| Crystal | Symmetry | Theory | Calculated band gap [eV] |
|---|---|---|---|
| BTaO4 | I41/amd | HSE06@PBE | 5.61 |